Simulation summary

compound  space group  functional  remark  alloy formation enthalpy from the C2/m parent compounds Sb2AsTe2 and Sb2AsSe2 [meV/atom]
Sb2AsTeSe  C2/m  MACE-MPA-0 (machine-learned potential)  doubtful: it includes the strain energy of another functional's geometry  4.325
Sb4As2TeSe3  Cm  vdW-DF2  doubtful: it includes the strain energy of another functional's geometry  8.914